Calculated properties

r2SCAN gives PbP7 in P21/c, #14 a ΔE_hull of 0.0 meV/atom, a cohesion energy of 3.36 eV per atom, a D_calc of 3.91 g cm⁻³ and a ΔE_f with SOC of -0.029 eV per atom. HSE06 gives Mg2NF in R-3m, #166 a calculated lowest direct bandgap of 2.04 eV and a calculated band-gap energy (incl. SOC) of 2.03 eV. r2SCAN gives KRaEuWO6 in F-43m, #216 a CBM effective mass of 5.00 m₀. r2SCAN gives calcium zirconate in R-3c, #167 a DOS effective mass m_d* of the conduction band of 0.81 m₀, a 300 K effective density of conduction-band states N_C of 1.8e+19 cm⁻³, a spacing of the two lowest CBs of 0.14 eV, a hole effective mass of 2.0 m₀, a hole DOS effective mass of 2.1 m₀ and a valence-band effective DOS at 300 K of 7.5e+19 cm⁻³. r2SCAN+rVV10 gives K2AuTlO in P21/m, #11 an energy separation between the two highest valence bands of 1.13 eV. HSE06 gives Rb2Tl3Br5 in C2/m a calculated E_gap of 3.36 eV. r2SCAN predicts that Sc5Ir3 in C2/m, #12 has a Sc 3d orbital occupancy per atom of 1.8, a centroid of the occupied Sc 3d PDOS (E_F = 0) of -2.39 eV, an Ir 5d orbital occupancy per atom of 8.2 and a centroid of the occupied Ir 5d PDOS (E_F = 0) of -2.89 eV. r2SCAN predicts that ScMgCu4Sn2 in P4/mmm, #123 has an electric field gradient (EFG) V_zz at scandium nuclei of 0.13 ×10²¹ V/m², an EFG asymmetry parameter η at the Sc site of 0.00, an absolute value of eQV_zz/h at the scandium nucleus of 0.717 MHz, a Sc NQR frequency ν_NQR (highest line) of 0.154 MHz, an electric field gradient (EFG) V_zz at magnesium nuclei of 0.50 ×10²¹ V/m² and an EFG asymmetry parameter η at the Mg site of 0.00. r2SCAN predicts that SrPt4Si4 in I422 has an electronic density of states at the Fermi level N(E_F) of 0.14 per eV per atom. r2SCAN+rVV10 gives K3LiNp2S6 in C2/m, #12 a CBM effective mass of 11.00 m₀. r2SCAN gives double perovskite strontium aluminum niobate a volume per atom of 11.8 Å3/atom. r2SCAN predicts that NiCu5Zn2 in Pbam, #55 has an average Bader charge of Ni of -0.18 e, an average Bader charge of Cu of -0.07 e and an average Bader charge of Zn of 0.25 e.